First-principles data

At the r2SCAN+rVV10 level, a short-circuited Pt(001)/BaTiO3(001)/Pt(001) capacitor with a tetragonal P4mm film (13 cation planes thick, ending in TiO2, fcc Pt strained to fit the film, abrupt single-domain model, planes counted from the interface that the polarization points away from) (remark: not checked against measurements) shows a g(E_F) for cation layer 1 of 0.13 per eV per cation, a g(E_F) for cation layer 2 of 0.0085 per eV per cation, a g(E_F) for cation layer 3 of 0.018 per eV per cation, a g(E_F) for cation layer 4 of 0.00033 per eV per cation, a g(E_F) for cation layer 5 of 0.0090 per eV per cation and a g(E_F) for cation layer 6 of 0.00025 per eV per cation.

At the r2SCAN+rVV10 level, (0001)-oriented wurtzite-type AlN between Ru(0001) electrodes at zero bias (10 cation planes thick, hcp Ru strained to fit the film, abrupt single-domain model, planes counted from the interface that the polarization points away from) (remark: not checked against measurements) shows a g(E_F) for cation layer 1 of 0.0062 per eV per cation, a g(E_F) for cation layer 2 of 0.00058 per eV per cation, a g(E_F) for cation layer 3 of 5.7e-05 per eV per cation, a g(E_F) for cation layer 4 of 6.3e-06 per eV per cation, a g(E_F) for cation layer 5 of 1.2e-06 per eV per cation and a g(E_F) for cation layer 6 of 5.9e-06 per eV per cation.

At the r2SCAN+rVV10 level, the Ru/o-Hf0.5Zr0.5O2/Ru stack in short circuit ((111)-oriented Pca2_1 film, (0001)-oriented metal) (6 cation planes thick, ordered alloy, hcp Ru strained to fit the film, abrupt single-domain model, polarization counted from cubic fluorite, with 1/2 O removed and 1/2 N added for each outermost cation at its top interface, polarized away from the top interface, planes counted from the interface that the polarization points away from) (remark: not checked against measurements) shows a g(E_F) for cation layer 1 of 0.082 per eV per cation, a g(E_F) for cation layer 2 of 0.0043 per eV per cation, a g(E_F) for cation layer 3 of 0.00024 per eV per cation, a g(E_F) for cation layer 4 of 0.00035 per eV per cation, a g(E_F) for cation layer 5 of 0.0060 per eV per cation and a g(E_F) for cation layer 6 of 0.12 per eV per cation.

At the r2SCAN+rVV10 level, the W/o-Hf0.5Zr0.5O2/W stack in short circuit ((001)-oriented Pca2_1 film, (110)-oriented metal) (8 cation planes thick, ordered alloy, bcc W strained to fit the film, abrupt single-domain model, polarization counted from cubic fluorite, with Nb in place of all the outermost cations and 1/2 O added for each outermost cation at its top interface, polarized away from the top interface, planes counted from the interface that the polarization points away from) (remark: not checked against measurements) shows a g(E_F) for cation layer 1 of 0.29 per eV per cation, a g(E_F) for cation layer 2 of 0.0089 per eV per cation, a g(E_F) for cation layer 3 of 0.00046 per eV per cation, a g(E_F) for cation layer 4 of 4.4e-05 per eV per cation, a g(E_F) for cation layer 5 of 5.5e-05 per eV per cation and a g(E_F) for cation layer 6 of 0.00059 per eV per cation.

According to r2SCAN+rVV10, a shorted capacitor of polar (Pca21) Hf0.5Zr0.5O2 (001) between Si-ended CoSi2(001) electrodes (8 cation planes thick, ordered alloy, fluorite-type CoSi2 strained to fit the film, abrupt single-domain model, polarization counted from cubic fluorite, with 1 O removed for each outermost cation at its top interface, polarized away from the top interface, planes counted from the interface that the polarization points away from) (remark: not checked against measurements; the electrode is strained by up to 5.1%) has a g(E_F) for cation layer 1 of 0.091 per eV per cation, a g(E_F) for cation layer 2 of 0.0095 per eV per cation, a g(E_F) for cation layer 3 of 0.00044 per eV per cation, a g(E_F) for cation layer 4 of 2.5e-05 per eV per cation, a g(E_F) for cation layer 5 of 3.1e-05 per eV per cation and a g(E_F) for cation layer 6 of 0.00035 per eV per cation.

At the r2SCAN+rVV10 level, a shorted capacitor of polar (Pca21) Hf0.5Zr0.5O2 (111) between Rh(111) electrodes (6 cation planes thick, ordered alloy, fcc Rh strained to fit the film, abrupt single-domain model, polarization counted from cubic fluorite, planes counted from the interface that the polarization points away from) (remark: not checked against measurements) shows a g(E_F) for cation layer 1 of 0.050 per eV per cation, a g(E_F) for cation layer 2 of 0.0029 per eV per cation, a g(E_F) for cation layer 3 of 0.00014 per eV per cation, a g(E_F) for cation layer 4 of 0.00021 per eV per cation, a g(E_F) for cation layer 5 of 0.0043 per eV per cation and a g(E_F) for cation layer 6 of 0.078 per eV per cation.

According to r2SCAN+rVV10, the Mo/o-Hf0.5Zr0.5O2/Mo stack in short circuit ((001)-oriented Pca2_1 film, (110)-oriented metal) (8 cation planes thick, ordered alloy, bcc Mo strained to fit the film, abrupt single-domain model, polarization counted from cubic fluorite, with Ti in place of all the outermost cations at its top interface, polarized away from the top interface, planes counted from the interface that the polarization points away from) (remark: not checked against measurements) has a g(E_F) for cation layer 1 of 0.40 per eV per cation, a g(E_F) for cation layer 2 of 0.010 per eV per cation, a g(E_F) for cation layer 3 of 0.00093 per eV per cation, a g(E_F) for cation layer 4 of 9.8e-05 per eV per cation, a g(E_F) for cation layer 5 of 5.1e-05 per eV per cation and a g(E_F) for cation layer 6 of 0.00073 per eV per cation.

According to r2SCAN+rVV10, a shorted capacitor of wurtzite Al0.75Y0.25N (0001) between Ta-ended TaN(111) electrodes (8 cation planes thick, ordered alloy with zigzag chains of the rarer cation, rock-salt TaN strained to fit the film, abrupt single-domain model, planes counted from the interface that the polarization points away from) (remark: not checked against measurements; the electrode is strained by up to 7.8%; an electrode reconstructed) has a g(E_F) for cation layer 1 of 0.051 per eV per cation, a g(E_F) for cation layer 2 of 0.0037 per eV per cation, a g(E_F) for cation layer 3 of 0.00060 per eV per cation, a g(E_F) for cation layer 4 of 5.4e-05 per eV per cation, a g(E_F) for cation layer 5 of 2.8e-05 per eV per cation and a g(E_F) for cation layer 6 of 0.00027 per eV per cation.

According to r2SCAN+rVV10, a shorted capacitor of wurtzite Ga0.67Sc0.33N (0001) between N-ended TiN(111) electrodes (8 cation planes thick, ordered alloy with zigzag chains of the rarer cation, rock-salt TiN strained to fit the film, abrupt single-domain model, planes counted from the interface that the polarization points away from) (remark: not checked against measurements) has a g(E_F) for cation layer 1 of 0.017 per eV per cation, a g(E_F) for cation layer 2 of 0.0027 per eV per cation, a g(E_F) for cation layer 3 of 0.00060 per eV per cation, a g(E_F) for cation layer 4 of 0.00015 per eV per cation, a g(E_F) for cation layer 5 of 9.7e-05 per eV per cation and a g(E_F) for cation layer 6 of 0.00042 per eV per cation.

According to r2SCAN+rVV10, the Ir(110)/w-AlN(0001)/Ir(110) capacitor in short circuit (8 cation layers thick, fcc Ir strained to match the film, abrupt interfaces, single domain, layers numbered along the polarization direction) (remark: not checked against measurements) has a g(E_F) for cation layer 1 of 0.016 per eV per cation, a g(E_F) for cation layer 2 of 0.0012 per eV per cation, a g(E_F) for cation layer 3 of 0.00015 per eV per cation, a g(E_F) for cation layer 4 of 2.5e-05 per eV per cation, a g(E_F) for cation layer 5 of 8.3e-05 per eV per cation and a g(E_F) for cation layer 6 of 0.00074 per eV per cation.

At the r2SCAN+rVV10 level, a shorted capacitor of tetragonal (P4mm) KNbO3 (001) between IrO2-ended SrIrO3(001) electrodes (17 cation planes thick, ending in KO, cubic perovskite SrIrO3 strained to fit the film, abrupt single-domain model, planes counted from the interface that the polarization points away from) (remark: not checked against measurements) shows a g(E_F) for cation layer 1 of 0.025 per eV per cation, a g(E_F) for cation layer 2 of 0.022 per eV per cation, a g(E_F) for cation layer 3 of 0.0019 per eV per cation, a g(E_F) for cation layer 4 of 0.00091 per eV per cation, a g(E_F) for cation layer 5 of 3.6e-05 per eV per cation and a g(E_F) for cation layer 6 of 6.1e-05 per eV per cation.

At the r2SCAN+rVV10 level, the WSi2(001)/Pca2_1-HfO2(001)/WSi2(001) junction in short circuit with Si termination of both electrodes (8 cation planes thick, tetragonal WSi2 strained to fit the film, abrupt single-domain model, polarization counted from cubic fluorite, planes counted from the interface that the polarization points away from) (remark: not checked against measurements) shows a g(E_F) for cation layer 1 of 0.076 per eV per cation, a g(E_F) for cation layer 2 of 0.0028 per eV per cation, a g(E_F) for cation layer 3 of 0.00019 per eV per cation, a g(E_F) for cation layer 4 of 1.4e-05 per eV per cation, a g(E_F) for cation layer 5 of 2.4e-05 per eV per cation and a g(E_F) for cation layer 6 of 0.00033 per eV per cation.